Compound, System, Method, Remark, Result
"fluorinated α-Al2O3(0001), with 15.3 bridging F per nm², after adsorbing 2.9 HF per nm²", 1.37 nm² cell, r2SCAN+rVV10, "a rebuilt layer, which a real surface needn't reach", "Q_Bader (mean) of added F bound to 2 Al -0.90 e; d_F-Al (avg.), added F bound to 2 Al 1.829 Å"
"α-cristobalite SiO2(101), reconstructed and bearing NH2, with 2.5 HF nm⁻² adsorbed", 1.63 nm² supercell, r2SCAN+rVV10, "the surface is metastable, as it has a lower form", "Q_Bader (mean) of added F bound to 1 Si -0.87 e; d_F-Si (avg.), added F bound to 1 Si 1.582 Å"